Computed values

α-cristobalite SiO2(101) with 4.9 NH2 per nm², band of the skeletal bend at N bonded to two C and Hf (mixed with the skeletal bend at Hf bonded to five N; the higher in wavenumber of 2 such; 2 modes per cell) at the reacting site after the step N-H* + Hf(NEtMe)4 → N-Hf(NEtMe)3* + HNEtMe, 1.6 nm² cell by GGA-PBEsol (remark: not checked against measurements; one of several forms of this termination; the product may have lower forms; rough, from few k-points) → IR intensity per cell summed over both in-plane directions 37 km/mol
otherwise hydrogen-terminated Si(110) surface, band of the Si-Cl stretch of Cl bonded to Si (mixed with the motion of the slab's own bonds; one mode per cell) at the reacting site after the step SiH3Cl(g) → SiH3* + Cl* (at two bonded surface atoms (bare Si and bare Si)), lateral cell size 1.3 nm² by r2SCAN+rVV10 (remark: not checked against measurements; this method's intensities are noisy on Si and Ge, and weak ones by twofold or more; the product may have lower forms) → out-of-plane IR intensity per cell 5.3 km/mol